DFT results

Task: estimate the ωB97X-D3(BJ) result for gaseous PdCp2⁻ (doublet, rearranged, anion of: bis(cyclopentadienyl)palladium).
Answer: E_ZPE 4.453 eV

Task: estimate the dielectric-dependent r2SCAN hybrid on r2SCAN geometries result for sodium interstitial at the 30° Shockley partial in carbon [Fd-3m, cubic] (Burgers vector 1/6⟨112⟩, line along ⟨110⟩, glide plane (111), core structure: glide set, with its core atoms paired along the line, one defect per 10.1 Å of line) (remark: the same calculation in r2SCAN missed its lab check in Si).
Answer: defect–dislocation binding energy for q = +1, positive for attraction 9.24 eV

Q: What does r2SCAN with HSE06 band edges give for bismuth substituting for silicon in zircon-type ZrSiO4 (remark: this method missed its lab check on levels)?
A: The zero-phonon line for electron capture in charge state 0 is 3.63 eV, the Franck–Condon shift for electron capture at charge 0 is 0.96 eV, the average phonon energy ⟨ħω⟩ for electron trapping at a defect of charge 0 is 73 meV, the Huang–Rhys factor (lower bound) for electron capture in the 0 charge state is 13.1, the classical activation energy for non-radiative electron capture by a centre of charge 0 is 1.87 eV and the FWHM at 300 K of the luminescence from electron capture by a centre of charge 0 is 0.66 eV.

Task: estimate the RPBE ΔSCF on r2SCAN+rVV10 geometries result for an F atom (in F3W; bonded to W, and to W of the surface; one of 2 alike) of the adsorbed product of the step WF4* → WF3* + F* (earlier: WF6 dissociates at its bond to F, then the fragment gives F to the face) on clean W(110) surface (coverage 0.88 per nm²) (remark: its lab check passed, but had no case like this; the product may have lower forms).
Answer: binding energy of the F 1s photoemission line (zero at the Fermi level, calibrated using one measured line) 684.63 eV

Task: estimate the DFT-r2SCAN result for Hf migration by the vacancy mechanism in cubic Y2O3 [Ia-3] (path: the lowest for long-range travel, on Y's site, paired with a vacancy of Y, charge -2) (remark: a rival form or path lies close; not checked against measurements).
Answer: migration volume (positive if pressure raises the barrier) 6.8 Å^3, strain derivative of the migration barrier for biaxial strain in the (001) plane (tensile positive), minimum over orientations -269 meV/%, strain derivative of the migration barrier for biaxial strain in the (001) plane (tensile positive), maximum over orientations 69 meV/%, min. dE_m/dε over orientations (uniaxial stress ∥ [110], tensile ε > 0) -155 meV/% and max. dE_m/dε over orientations (uniaxial stress ∥ [110], tensile ε > 0) 52 meV/%

Q: What does rev-vdW-DF2//r2SCAN+rVV10 give for the removal of one surface atom as Au(g) on initially bare Au(111), after adsorbing 13.7 O per nm² (0.87 nm² cell) (remark: not checked against measurements; a rebuilt layer, which a real surface needn't reach; an upper bound)?
A: The E_rem, lowest value among the sites found, any ligands sourced from the surface is 3.94 eV.

Task: estimate the RPBE//rev-vdW-DF2 result for the reaction Mo((CH3)3CN)2(N(CH3)2)2* → Mo((CH3)3CN)2(CH3NCH2)(N(CH3)2)* + H* on Si-terminated tetragonal MoSi2(112) precovered with 19.4 Mo per nm² (1.65 nm² cell) (remark: an adsorbed state may be short-lived; only an estimate, as no saddle converged).
Answer: energy barrier for the surface reaction from the adsorbed initial state 0.39 eV

Task: estimate the PBEsol on HSE06 geometries result for a complex of calcium substituting for gallium and interstitial lithium in alpha-gallium nitride (charge +1, spin 1/2, about Cs symmetry, nucleus: Ca with 5 N at 2.17 to 2.88 Å and 1 Li at 2.47 Å, part of the defect, 2.17 Å from the atom with the most spin) (remark: the isotropic part lacks core polarization).
Answer: isotropic ⁴³Ca hyperfine coupling a 0.44 MHz and anisotropic ⁴³Ca hyperfine constant b (A∥ = a + 2b) -6.91 MHz